* oxidative addition Ru(CO)₃(g) + CH₃OH(g) → RuH(CH₃O)(CO)₃(g): ωB97X-D3(BJ) ΔrS(298 K, 1 bar) -164.6 J/(mol K), reaction zero-point energy change ΔE_ZPE -0.9 kJ/mol
* Si, C_Si–V_Si, total spin moment of 1 μB in the +1 charge state and 0 μB in the 0 charge state: r²SCAN + one-dimensional multiphonon theory with HSE06 coupling (remark: the spin is unsure; may be a broken-symmetry spin state; the carrier changes its orbital on the way; such values missed their lab check badly, and real capture can be far faster) hole capture cross section by direct multiphonon emission at 300 K for the defect in charge state 0 9e-15 cm²
* rutile GeO2 (P42/mnm), Sb on Ge's site, charge +1, no free-carrier scattering, 1e20 defects/cm³, averaged over directions: PBEsol (partly with r²SCAN force constants) + T-matrix and Boltzmann transport (remark: the same calculation in r2SCAN missed its lab check on dopants that give free carriers; the defect's scattering is probably a little low) lattice thermal conductivity κL at 200 K 67.6 W/m·K, lattice thermal conductivity κL at 400 K 29.2 W/m·K, lattice thermal conductivity κL at 600 K 18.7 W/m·K
* Si-transfer step from adsorbed SiN(CH₃)₂ to the Mo(111) surface, SiN(CH₃)₂* → N(CH₃)₂* + Si*: r²SCAN+rVV10//rev-vdW-DF2 (remark: the same calculation in rev-vdW-DF2 missed its lab check) intrinsic activation energy of the surface step, from the adsorbed reactant 0.43 eV
* amorphous In-Ga-Zn oxide (In:Ga:Zn = 1:3:2), In atom (neighbours O at 2.03, 2.03, 2.04 and 2.09 Å; nearest metal Zn at 2.91 Å; 4.6 Å from the defect) at an O vacancy (charge +1; the missing O was bonded to 2 Ga and 1 Zn; nearest metals Ga at 1.9 Å, Ga at 1.9 Å, Zn at 2.8 Å, Ga at 3.2 Å and Ga at 3.3 Å): LAK on r²SCAN geometries (remark: a learned potential made the glass; this form is never the stable one in HSE06) s contribution to the local spin moment in the PAW sphere 0.001 electrons, l = 1 projected spin population in the atom's PAW augmentation sphere 0.004 electrons, net spin of d character in the atom's projector augmented-wave sphere 0.001 electrons
* one Sb atom on free-standing single-layer h-BN with a tetravacancy (one N and its three neighbours) where O replaces each of the 6 rim atoms, TS for passing through the sheet: r²SCAN+rVV10 structural deformation energy of the sheet 0.52 eV
* Ru self-diffusion in bulk Ru: DFT-PBEsol (remark: the same calculation in r2SCAN missed its lab check) migration barrier of the Ru vacancy 2.45 eV, migration barrier of the Ru self-interstitial 0.00 eV
* 4H-SiC (P6₃mc, No. 186), B_Si–V_Si, hexagonal–hexagonal Si site pair, spin magnetic moment 2 μB at charge -1 and 3 μB at charge -2, in a higher-lying local minimum at charge -1: DD-r²SCAN (remark: may be a broken-symmetry spin state; the spin is unsure; the pair isn't bound at some charges) (2-/1-) defect level above the top of the valence band 1.93 eV, (2-/1-) defect level below the bottom of the conduction band 1.57 eV
* wurtzite Al₀.₆₇Sc₀.₃₃N alloyed with In at 2.08% of the cation sites, zero stress, one Al₃₁Sc₁₆InN₄₈ special quasirandom structure (SQS), single-domain: DFT-r2SCAN (remark: not checked against measurements) stress-form piezoelectric constant (e33) 2.39 C m⁻², stress-form piezoelectric constant (e31) -0.70 C m⁻², stress-form piezoelectric constant (e15) -0.24 C m⁻², substrate-clamped piezoelectric coefficient (e31,f) -2.17 C m⁻²
* substitutional N at a top-layer Al site of the Al-terminated Al₃Ti(110) surface, relaxed N position: off-site: BEEF-vdW on rescaled rev-vdW-DF2 geometries (remark: the same calculation in rev-vdW-DF2 missed its lab check on pure metals) substitution energy E_sub with NH₃ gas minus 3/2 H₂ as the N reservoir and solid Al as the Al reservoir 1.33 eV, solute segregation energy (zero at the corresponding site 5.4 Å deep, negative where this site is more stable) -0.40 eV
* pseudomorphic Pd on TiN(111) with a full monolayer of O on the next N sites: r²SCAN+rVV10 (remark: this method missed its lab check on wetting; this method wrongly makes the bulk metal magnetic; an idealized termination) incremental formation energy per atom of layer 1 vs. unstrained bulk metal (negative values indicate wetting) 1.46 eV, per-atom energy of added monolayer 2 with the unstrained bulk metal as zero 0.05 eV, per-atom energy of added monolayer 3 with the unstrained bulk metal as zero 0.05 eV, γ(1 ML/substrate) − γ(bare substrate), with μ_metal = E_bulk 3.03 J/m2
* BHCl adsorbed on W(110): rev-vdW-DF2 (remark: this method missed its lab check) E_form (ref. BH₃(g), HCl(g), H₂(g)) -3.14 eV
* polar orthorhombic (Pca21) Hf0.5Zr0.5O2 with Ca on 6.25% of the cation sites and Nb on 12.5% of the cation sites, stress-free, one quasi-random Hf13Zr13Nb4Ca2O64 cell, uniform polarization reversal with the polar and spacer layers swapping roles: r²SCAN+rVV10 mean anion displacement relative to the cations 0.573 Å, mean effective charge of an anion over its switching displacement -1.98 e
* cubic Cd₃In (Pm-3m, No. 221): DFT-PBEsol (remark: not checked against measurements; the lattice has imaginary phonons at 295 K in one or more functionals) ρ₀λ figure of merit in the constant-mean-free-path approximation 8.35 ×10⁻¹⁶ Ω m²
* amorphous InGaZnO_x (In/Ga/Zn molar ratio 2/2/1), O atom (neighbours Ga at 1.89 Å (which has 4 O), In at 2.13 Å (5 O), In at 2.27 Å (5 O), In at 2.32 Å (5 O)), sample 7, generated by quenching, no defect introduced: HSE06 ΔSCF on r²SCAN geometries (remark: not checked against measurements; a learned potential made the glass) ΔBE(O 1s) relative to the O mean in the defect-free film 0.38 eV
* a free-standing (110) film of 8 cation layers cut from tetragonal (P42/nmc) ZrO2, indexed on a 3.6 × 3.6 × 5.2 Å cell, bare: HSE06 on r²SCAN+rVV10 geometries (remark: this method missed its lab check; it may have no barrier to the lower form; only metastable; the k-mesh can miss a band edge) IP (bulk VBM, average of both sides) 8.88 eV